Simulation summary

SiHI2 adsorbed on Ru/Si-terminated CsCl-type RuSi(110) precovered with 3.1 PF3 per nm², periodic surface cell of 0.97 square nanometres by rev-vdW-DF2 → nearest-neighbour I_ads–Ru_surf distance 2.80 Å, nearest-neighbour Si_ads–Ru_surf distance 2.38 Å, maximum I-Si bond length within the adsorbate 2.62 Å, silicon–hydrogen bond length in the adsorbate 1.49 Å